Calculated properties

Within r2SCAN, orthorhombic ScNi6Cu6 (Immm, #71) is found to have a ΔHf of -0.06 eV/atom.

Within r2SCAN+U, orthorhombic PbCdNiO4 (Imma, #74) is found to have a ΔHf of -1.22 eV/atom.

RbC2O2 (C2/m) was studied in r2SCAN, where its ΔHf equals -1.11 eV/atom.

Fe2TiCl8 (C2/m) was studied in r2SCAN+U+rVV10, where its ΔHf equals -1.32 eV/atom.

Within r2SCAN+rVV10, La8GeP3Te4 (R-3m) is found to have a ΔHf of -1.81 eV/atom.

orthorhombic BaAu2SbSe4 (I222, #23) was studied in r2SCAN+rVV10, where its ΔHf equals -0.63 eV/atom.

Ni2AuZn (P4/mmm) was studied in r2SCAN, where its ΔHf equals -0.09 eV/atom.

Within r2SCAN, hexagonal Cu6InGe (P-6m2, #187) is found to have a ΔHf of 0.03 eV/atom.